Simulation summary

## underdense amorphous InGaZnO₄ of density 5.24 g/cm³, O atom (neighbours Ga at 1.86 Å (which has 4 O), Ga at 1.87 Å (4 O), In at 2.23 Å (5 O)), melt-quench model no. 3, without defects, 1 eV smearing, energy calibration from the experimental ZnO peak position
r2SCAN with a full core hole results
remark: such values missed their lab check; a learned potential made the glass
O K-edge absorption threshold (taken at a cross-section of 0.25 Mb): 532.54 eV
O K-edge XAS centroid (528–548 eV): 538.25 eV
location of the 1st of 2 maxima in the O K-edge absorption cross-section: 534.0 eV
photon energy of O K-edge absorption peak 2 of 2: 536.1 eV